First-principles data

Compound & Symmetry & Case & Theory & Remark & Highest phonon wavenumber at q = 0 (without LO–TO splitting) [1/cm] \\
\hline
YSc2AlN4 & R-3m & +0.8% biaxial strain in the (10-10) plane & HSE06 & without LO-TO splitting & 697 \\
beta-niobium subnitride & - & - & HSE06 & without LO-TO splitting & 602 \\
TaTi$_5$C$_4$Si$_2$ & #156 & - & SevenNet-l3i5 (machine-learned potential) & without LO-TO splitting & 653 \\
Ba$_2$TiPdO$_6$ & #225 & - & r2SCAN & without LO-TO splitting & 719 \\
In3AlPAs3 & Pmm2 & at 1 GPa & r2SCAN & without LO-TO splitting & 384 \\
W$_2$Nb & #63 & biaxially strained by +2.4% in the (100) plane & PET-OMAD-S (machine-learned potential) & without LO-TO splitting & 234 \\
Mg$_3$STe$_2$ & #164 & biaxially strained by +1% in the (10-10) plane & r2SCAN & without LO-TO splitting & 304 \\
YGaAl$_2$N$_4$ & #25 & cell parameters taken from ScGaAl$_2$N$_4$ & PBEsol & without LO-TO splitting & 738 \\